DFT results

Compound, Space group, Method, Largest shear thickness coupling k2 [%], Largest clamped film e31f [C/m²], Largest harvesting figure [GPa]
ZnSe (zinc monoselenide), "R3m, #160", r2SCAN, 0.0, 0.03, 0.01
AgCdAlTe₃, "Cm, #8", r2SCAN+rVV10 and r2SCAN, 0.8, 0.14, 0.2
Mg₄MnTe₄S, "I4̄, #82", r2SCAN+rVV10 and HSE06, 1.9, 0.17, 0.45
MoTe₂ (molybdenum(IV) telluride), "P6̄m2, #187", r2SCAN+rVV10 and r2SCAN, 1.1, 0.38, 0.8
MgHgS₂, "P4̄m2, #115", r2SCAN, 7.3, 0.52, 2.4
Li₂GeO₃ (lithium metagermanate), "Cmc2₁, #36", r2SCAN, 11.5, 0.74, 7.4
cubic yttrium oxide fluoride, "F4̄3m, #216", r2SCAN, 9.4, 1.17, 11.1
SrCu2GeS4, P3221, r2SCAN, 0.2, 0.12, 0.14